r²SCAN on HSE06 geometries gives Ca on Al's site next to interstitial H in alpha-Al2O3 (R-3c) (charge -1, spin 1/2, about C1 symmetry, nucleus: Ca with 6 O at 2.07 to 2.29 Å, part of the defect, 2.71 Å from the atom with the most spin) (remark: this charge is never the stable one; the isotropic part lacks core polarization) an A$_{iso}$(⁴³Ca) of 1.50 MHz and an anisotropic ⁴³Ca hyperfine constant b (A∥ = a + 2b) of -0.09 MHz. HSE gives the Ca$_{\mathrm{Ga}}$-Zn$_{\mathrm{Ga}}$ complex in monoclinic gallium oxide (charge -1, spin 1/2, on the Ga site with 4 O at a mean 1.84 Å and the Ga site with 6 O at a mean 2.00 Å, about C1 symmetry, nucleus: Ca with 6 O at 2.18 to 2.32 Å, part of the defect, 2.24 Å from the atom with the most spin) (remark: the isotropic part lacks core polarization) an A$_{iso}$(⁴³Ca) of 2.98 MHz and an anisotropic ⁴³Ca hyperfine constant b (A∥ = a + 2b) of -0.18 MHz.